Calculated properties

With rev-vdW-DF2, we obtain for the (11-20) surface of BaSrPdGa (space group R3m) (8.9 Å film) (remark: doubtful: it includes the strain energy of another functional's geometry) a surface energy per unit area of 0.60 J/m2.

Calculations on the (100) facet of YRu$_2$Ge$_2$ (space group I4/mmm, No. 139) (slab thickness = 8.4 Å) with HSE06 (remark: doubtful: it includes the strain energy of another functional's geometry) yield a surface energy per unit area of 2.17 J/m2.

With PET-OMat-S (machine-learned potential), we obtain for the (110) surface of Y3Pt2Ga4 (space group C2/m) (7.9 Å film) a surface energy per unit area of 1.10 J/m2.

Calculations on the (001) facet of AuAg (space group Imma, No. 74) (slab thickness = 14.2 Å) with MS-B86bl (remark: doubtful: it includes the strain energy of another functional's geometry) yield a surface energy per unit area of 0.98 J/m2.

With r²SCAN+D3(BJ)-ATM, we obtain for the (11$\bar{2}$0) facet of BeZn$_4$S$_5$ (space group R3m, No. 160) (slab thickness = 7.4 Å) (remark: doubtful: it includes the strain energy of another functional's geometry) a surface energy per unit area of 0.62 J/m2.

Calculations on the (100) facet of CoPd$_2$ (space group C2/m, No. 12) (slab thickness = 4.8 Å) with HSE06 (remark: doubtful: it includes the strain energy of another functional's geometry) yield a surface energy per unit area of 1.64 J/m2.

Calculations on the (11$\bar{2}$0) facet of SrCuGe (space group P6$_3$/mmc, No. 194) (slab thickness = 8.3 Å) with HISS (remark: doubtful: it includes the strain energy of another functional's geometry) yield a surface energy per unit area of 0.98 J/m2.

Calculations on the (10$\bar{1}$1) facet of Ag$_3$Cu$_2$ (space group R$\bar{3}$m, No. 166) (slab thickness = 12.0 Å) with r²SCAN+D4 yield a surface energy per unit area of 1.32 J/m2.